{"formula": "a-In-Ga-Zn-O (In:Ga:Zn = 3:2:1) containing an H_i defect", "case": "+1 charge state, OH with O bonded to Ga (2.04 Å) and In×2 (2.22/2.41 Å), d(H···O) = 2.48 Å to the next O", "xc": "r2SCAN", "remark": "a learned potential made the glass; this method's wavenumbers just missed their lab check", "harmonic vibrational frequency of the O-H stretch [1/cm]": 3632, "O–H bond distance [Å]": 0.972, "Bader charge of H [e]": 0.58}
{"formula": "a-In-Ga-Zn-O (In:Ga:Zn = 1:1:2) containing an H_i defect", "case": "charge state -1, hydroxyl group, bonds O–Zn 1.97 Å, O–Ga 2.17 Å, O–In 2.22 Å, nearest H···O contact 1.63 Å", "xc": "r2SCAN", "remark": "a learned potential made the glass; this method's wavenumbers just missed their lab check", "harmonic vibrational frequency of the O-H stretch [1/cm]": 2984, "O–H bond distance [Å]": 1.000, "Bader charge of H [e]": 0.62}
{"formula": "interstitial H in amorphous In-Zn-O with an In/Zn atomic ratio of 1/2", "case": "q = +1, hydroxyl site: O coordinated by Zn (2.05 Å), Zn (2.12 Å), In (2.25 Å), next O 2.17 Å away from H", "xc": "r2SCAN", "remark": "a learned potential made the glass; this method's wavenumbers just missed their lab check", "harmonic vibrational frequency of the O-H stretch [1/cm]": 3653, "O–H bond distance [Å]": 0.971, "Bader charge of H [e]": 0.57}
{"formula": "interstitial H in amorphous In-Zn-O with an In/Zn atomic ratio of 5/1", "case": "+1 charge state, OH with O bonded to Zn (1.99 Å) and In×2 (2.18/2.36 Å), d(H···O) = 1.67 Å to the next O", "xc": "r2SCAN", "remark": "a learned potential made the glass; this method's wavenumbers just missed their lab check", "harmonic vibrational frequency of the O-H stretch [1/cm]": 3000, "O–H bond distance [Å]": 1.001, "Bader charge of H [e]": 0.61}